First-principles data

formula & space group & case & theory & remark & electron affinity [eV] & experiment \\
\hline
scandium aluminate & R3c, rhombohedral & (11-20) facet, d$_{slab}$ = 7.5 Å & DFT (LDA) & - & 3.14 & - \\
aluminum oxide & P3$_1$21, trigonal & (0001) facet, d$_{slab}$ = 11.0 Å & DFT-PBEsol & - & 3.51 & Al2O3 (amorphous): electron affinity 3 eV \\
Ga$_2$TeSe & - & 2D sheet & DFT-PBE & doubtful & 3.98 & - \\
wurtzite CdS & P63mc & (10-10) surface, 7.3 Å film & DFT-PBE & - & 4.34 & CdS (P63mc): electron affinity 4.5 eV (approximate value) \\
Ti3Se4 & P63/m & (0001) surface, 5.3 Å film & DFT-PBE & - & 4.34 & - \\
MgBrI & - & 2D sheet & DFT-PBEsol & - & 2.66 & - \\
Sn2Ge6S3Se5 & Pm & sheet, 1 layer & rSCAN & - & 3.63 & - \\
HfO2 & P42/nmc & (100) surface, 7.1 Å film & HSE06@PBE & - & 1.49 & HfO2 (phase not stated): electron affinity 2.7 eV \\
PbCdTe$_2$ & R-3m, rhombohedral & (11-20) facet, d$_{slab}$ = 4.4 Å & DFT-PBEsol & - & 3.91 & - \\
Be$_3$ZnSTeSe$_2$ & Cm, monoclinic & (010) facet, d$_{slab}$ = 11.4 Å & r2SCAN+D4 & - & 3.94 & - \\
rock-salt tin(II) telluride & - & (001) facet, d$_{slab}$ = 19.2 Å & SCAN & - & 3.78 & SnTe (cubic, Fm-3m): electron affinity 4.5 eV (298 K) \\
Li2TaNbO6 & Amm2 & (010) surface, 10.0 Å film & DFT-PBE & - & 4.53 & - \\